DFT results

orthorhombic MgAgLa₄HgSn [Pmmm, no. 47] by HISS (remark: doubtful: the cell and its end members may not have kept one structure) -> mixing enthalpy with respect to Pmmm Mg₂La₄HgSn and Pmmm Ag₂La₄HgSn 14.29 meV per atom